| Formula | System | Functional | Remark | net atomic charge on the attacked Ti (Bader) [e] | q_Bader(leaving O) [e] | Bader effective charge of the N atom originating from the molecule [e] | q_Bader(transferred H) [e] |
|---|---|---|---|---|---|---|---|
| amorphous TiSi2O6 | reaction Ti-O + NH3 → Ti-NH2 + H-O of one molecule with one Ti-O bond, at one 1.79 Å bond picked as typical, with the attacked Ti bonded to 5 O, and the leaving O to 2 Ti at an angle of 120° to the bond, at the transition state | r²SCAN+rVV10 | a learned potential made the glass; the attacked bond doesn't fully break; a higher saddle may lie on the way | 2.29 | -1.22 | -1.32 | 0.64 |